With r2SCAN, we obtain for CrPd₆Rh [P4/mmm, #123] a shear modulus of 67.5 GPa, a Young's modulus of 180 GPa, a Poisson ratio of 0.33, a density of 11.2 g/cm³, a hydrostatic bulk modulus of 181 GPa and a universal anisotropy index of 1.0. Calculations on BiCrTeO6 [P-31c] with r²SCAN+U yield a shear modulus of 71.5 GPa, a Young's modulus of 185 GPa, a Poisson ratio of 0.30, a density of 6.95 g/cm³, a hydrostatic bulk modulus of 147 GPa and a universal anisotropy index of 0.51. With r2SCAN, we obtain for Ba8Ge2Si [C2/m] a shear modulus of 9.7 GPa, a Young's modulus of 24.5 GPa, a Poisson ratio of 0.26, a density of 4.53 g/cm³, a hydrostatic bulk modulus of 16.4 GPa and a universal anisotropy index of 0.49. Calculations on β-NbPt₃ with r2SCAN yield a shear modulus of 107 GPa, a Young's modulus of 284 GPa, a Poisson ratio of 0.33, a density of 18 g/cm³, a hydrostatic bulk modulus of 272 GPa and a universal anisotropy index of 0.27.